{"compound": "lanthanum disilicide", "space_group": "I4₁/amd", "system": "O interstitial complexed with a La vacancy defect", "method": "RPBE", "remark": "not checked against measurements; probably only metastable against splitting into two defects", "formation energy above that of the most favorable O site, at the La-rich extreme where the formation energy of a native defect falls to zero [eV]": 2.54, "formation energy above that of the most favorable O site, at the Si-rich extreme where the formation energy of a native defect falls to zero [eV]": 0.17, "defect formation energy relative to the lowest-energy O site, with chemical potentials halfway between their extremes [eV]": 1.29}